DFT results

At the HSE06 ΔSCF level, a Si atom (bonded to 2 O at 1.59 Å, 1 N at 1.82 Å and 1 Si at 2.37 Å; 1.3 Å from the defect's centre; 1.1 Å into the amorphous SiO2 from the interface at the N face (000-1) of GaN) at an O vacancy (charge 0; 1.3 Å into the amorphous SiO2 from the interface at the N face (000-1) of GaN) in a stack of SiO2 on the polar faces of GaN (remark: atoms' shifts narrowly missed their lab check; one small model of the interface; the frozen core made Si's shifts 12% too large in test molecules) shows a ΔEB(Si 2p) relative to the same atom in the defect-free system of -0.56 eV.
At the r2SCAN level, interstitial H in the core of the full 60° dislocation of carbon (C) in Fd-3m (Burgers vector 1/2⟨110⟩, line along ⟨110⟩, glide plane (111), core structure: glide set, with a 5/7 ring and its core atoms paired along the line, one defect per 10.1 Å of line) shows a dNN(H), bulk, q = 0 of 1.13 Å, a Löwdin partial charge of H in the bulk for the 0 charge state of 0.22 e, a Hirshfeld μ(H), bulk site, charge state 0 of 0.04 μ_B and a relaxation volume in the bulk, charge state 0 of 5.0 Å³.
At the B3LYP-D4/C-PCM level, the second intermediate in the aqueous cleavage of the Si-N bond of SiF3-N(CH3)SiH3 (a cluster model of SiCN) by HF with H3O⁺ (3 further explicit waters, etchant at 1 mol/L, its parts already together, associative path; at this point: adduct) shows a Si–N_LG distance (LG: leaving group) of 1.932 Å.
According to r2SCAN with a full core hole, an O atom (neighbours Ga at 1.86 Å (which has 5 O), Ga at 1.93 Å (5 O), In at 2.44 Å (6 O); 2.87 Å from the defect) at an O vacancy (charge +2; the missing O was bonded to 1 In and 2 Ga; nearest metals Ga at 2.1 Å, Ga at 2.4 Å, Ga at 2.8 Å, In at 3.2 Å and Ga at 3.4 Å) in amorphous In-Ga oxide (In:Ga = 1:2) (1 eV broadening, energy scale calibrated to ZnO's measured peak) (remark: not checked against measurements; a learned potential made the glass; includes a lasting rearrangement of the glass) has an O K-edge absorption cross section at the 1st of 4 peaks of 0.88 Mb, an oxygen K-edge photoabsorption cross section at peak 2 of 4 of 0.88 Mb, an oxygen K-edge X-ray absorption cross section at peak 3 of 4 of 0.70 Mb and a cross section at the 4th of 4 maxima in the O K-edge XANES of 0.44 Mb.